Simulation summary

LDA predicts that Yb (Fm-3m) has a longitudinal acoustic velocity (v_L) of 1.93 km s⁻¹, a v_T of 0.979 km s⁻¹ and a Debye temperature of 80.4 K. When Yb (fcc, Fm-3m) is measured, the longitudinal speed of sound is 1820 m/s. When Yb (phase not stated) is measured, the Debye temperature is 120 K (low-temperature limit, approximate).